Calculated properties

LiMoO$_{2}$ (#166), T/K = 600
functional: r2SCAN+U
lattice thermal conductivity within one 100 nm grain (a): 3.7 W/(m K)
lattice thermal conductivity within one 100 nm grain (b): 3.7 W/(m K)
lattice thermal conductivity within one 100 nm grain (c): 2.0 W/(m K)

Na3RuO4 (C2/m), at 300 K
functional: r²SCAN
lattice thermal conductivity within one 100 nm grain (a): 1.9 W/(m K)
lattice thermal conductivity within one 100 nm grain (b): 1.5 W/(m K)
lattice thermal conductivity within one 100 nm grain (c): 1.9 W/(m K)

Sr3AsP (P21/c), at 300 K
functional: r2SCAN+rVV10
lattice thermal conductivity within one 100 nm grain (a): 1.2 W/(m K)
lattice thermal conductivity within one 100 nm grain (b): 0.97 W/(m K)
lattice thermal conductivity within one 100 nm grain (c): 1.2 W/(m K)

Ca$_{2}$Mn$_{3}$O$_{8}$ (#12), T/K = 300
functional: r2SCAN+U
lattice thermal conductivity within one 100 nm grain (a): 7.3 W/(m K)
lattice thermal conductivity within one 100 nm grain (b): 11 W/(m K)
lattice thermal conductivity within one 100 nm grain (c): 12 W/(m K)

Cr2HfS4 (C2/m), at 300 K
functional: r²SCAN
remark: metallic, and in good metals electrons carry most of the heat; the lattice part leaves out scattering by electrons, so may be too high
lattice thermal conductivity within one 100 nm grain (a): 1.9 W/(m K)
lattice thermal conductivity within one 100 nm grain (b): 2.8 W/(m K)
lattice thermal conductivity within one 100 nm grain (c): 1.5 W/(m K)

lithium arsenate (#31), T/K = 300
functional: r²SCAN
lattice thermal conductivity within one 100 nm grain (a): 9.8 W/(m K)
lattice thermal conductivity within one 100 nm grain (b): 6.8 W/(m K)
lattice thermal conductivity within one 100 nm grain (c): 12 W/(m K)

ZnScCrO$_{4}$ (#74), T/K = 600
functional: r2SCAN+U
lattice thermal conductivity within one 100 nm grain (a): 6.0 W/(m K)
lattice thermal conductivity within one 100 nm grain (b): 6.5 W/(m K)
lattice thermal conductivity within one 100 nm grain (c): 6.0 W/(m K)

Nd$_{4}$N$_{2}$Se$_{3}$ (#15), T/K = 300
functional: r²SCAN
lattice thermal conductivity within one 100 nm grain (a): 1.4 W/(m K)
lattice thermal conductivity within one 100 nm grain (b): 1.5 W/(m K)
lattice thermal conductivity within one 100 nm grain (c): 1.7 W/(m K)

Ba$_{5}$PtSe$_{4}$ (#139), T/K = 600
functional: r2SCAN+rVV10
lattice thermal conductivity within one 100 nm grain (a): 1.8 W/(m K)
lattice thermal conductivity within one 100 nm grain (b): 1.8 W/(m K)
lattice thermal conductivity within one 100 nm grain (c): 0.89 W/(m K)

Ba$_{4}$In$_{2}$Te$_{2}$Se$_{5}$ (#127), T/K = 300
functional: r2SCAN+rVV10
lattice thermal conductivity within one 100 nm grain (a): 0.81 W/(m K)
lattice thermal conductivity within one 100 nm grain (b): 0.81 W/(m K)
lattice thermal conductivity within one 100 nm grain (c): 0.75 W/(m K)

MoSiP$_{3}$O$_{11}$ (#167), T/K = 300
functional: r2SCAN+U
lattice thermal conductivity within one 100 nm grain (a): 2.6 W/(m K)
lattice thermal conductivity within one 100 nm grain (b): 2.6 W/(m K)
lattice thermal conductivity within one 100 nm grain (c): 3.0 W/(m K)

La2ZnS4 (Pnma), at 600 K
functional: r2SCAN+rVV10
lattice thermal conductivity within one 100 nm grain (a): 0.70 W/(m K)
lattice thermal conductivity within one 100 nm grain (b): 1.1 W/(m K)
lattice thermal conductivity within one 100 nm grain (c): 0.91 W/(m K)

CoO4SnZn (Imma), 600 K
functional: r2SCAN+U
lattice thermal conductivity within one 100 nm grain (a): 4.6 W/(m K)
lattice thermal conductivity within one 100 nm grain (b): 6.8 W/(m K)
lattice thermal conductivity within one 100 nm grain (c): 5.0 W/(m K)

ordered MoSe$_{0.5}$S$_{1.5}$ (#187), T/K = 600
functional: r2SCAN+rVV10
lattice thermal conductivity within one 100 nm grain (a): 24 W/(m K)
lattice thermal conductivity within one 100 nm grain (b): 24 W/(m K)
lattice thermal conductivity within one 100 nm grain (c): 0.32 W/(m K)

Li$_{2}$BaSiS$_{4}$ (#121), T/K = 600
functional: r²SCAN
lattice thermal conductivity within one 100 nm grain (a): 1.3 W/(m K)
lattice thermal conductivity within one 100 nm grain (b): 1.3 W/(m K)
lattice thermal conductivity within one 100 nm grain (c): 1.1 W/(m K)

HgGa$_{4}$As$_{4}$Se (#160), T/K = 300
functional: r2SCAN+rVV10
lattice thermal conductivity within one 100 nm grain (a): 4.3 W/(m K)
lattice thermal conductivity within one 100 nm grain (b): 4.3 W/(m K)
lattice thermal conductivity within one 100 nm grain (c): 0.75 W/(m K)

tantalum tetratelluride (#130), T/K = 600
functional: r2SCAN+rVV10
remark: metallic, and in good metals electrons carry most of the heat; the lattice part leaves out scattering by electrons, so may be too high
lattice thermal conductivity within one 100 nm grain (a): 0.97 W/(m K)
lattice thermal conductivity within one 100 nm grain (b): 0.97 W/(m K)
lattice thermal conductivity within one 100 nm grain (c): 2.0 W/(m K)

PtSnO4 (I41md), at 600 K
functional: r²SCAN
lattice thermal conductivity within one 100 nm grain (a): 5.6 W/(m K)
lattice thermal conductivity within one 100 nm grain (b): 5.6 W/(m K)
lattice thermal conductivity within one 100 nm grain (c): 7.7 W/(m K)

tungsten oxytetrabromide (#79), T/K = 600
functional: r2SCAN+rVV10
lattice thermal conductivity within one 100 nm grain (a): 0.38 W/(m K)
lattice thermal conductivity within one 100 nm grain (b): 0.38 W/(m K)
lattice thermal conductivity within one 100 nm grain (c): 2.7 W/(m K)

BiFePtO6 (P-31c), at 300 K
functional: r2SCAN+U
lattice thermal conductivity within one 100 nm grain (a): 7.0 W/(m K)
lattice thermal conductivity within one 100 nm grain (b): 7.0 W/(m K)
lattice thermal conductivity within one 100 nm grain (c): 7.5 W/(m K)

KIn(TeO$_{3}$)$_{2}$ (#62), T/K = 300
functional: r²SCAN
lattice thermal conductivity within one 100 nm grain (a): 1.0 W/(m K)
lattice thermal conductivity within one 100 nm grain (b): 2.0 W/(m K)
lattice thermal conductivity within one 100 nm grain (c): 0.81 W/(m K)

BaGeV$_{2}$O$_{8}$ (#147), T/K = 300
functional: r²SCAN
lattice thermal conductivity within one 100 nm grain (a): 2.4 W/(m K)
lattice thermal conductivity within one 100 nm grain (b): 2.4 W/(m K)
lattice thermal conductivity within one 100 nm grain (c): 1.4 W/(m K)

LaB$_{2}$O$_{4}$Cl (#2), T/K = 600
functional: r²SCAN
lattice thermal conductivity within one 100 nm grain (a): 5.2 W/(m K)
lattice thermal conductivity within one 100 nm grain (b): 1.6 W/(m K)
lattice thermal conductivity within one 100 nm grain (c): 0.92 W/(m K)

Cu2O3 (R-3c), at 300 K
functional: r²SCAN
lattice thermal conductivity within one 100 nm grain (a): 14 W/(m K)
lattice thermal conductivity within one 100 nm grain (b): 14 W/(m K)
lattice thermal conductivity within one 100 nm grain (c): 16 W/(m K)